Simulation summary

Calculations on Mn1 Sn2 Zr6 (P-62m) with r2SCAN meta-GGA yield a DOS within ~0.4 eV of EF of 0.974 states/eV per atom.
With HSE06 hybrid DFT, we obtain for a substitutional Sb impurity at the Mg site (SbMg) in Cu2 Mg1 O3 (Pmmn) (1 in every 8 substituted) (remark: doubtful: the cells may differ in a second way, such as a distortion that only some of them made, so their differences needn't come from the stated change) a substitutional energy of 2.76 eV.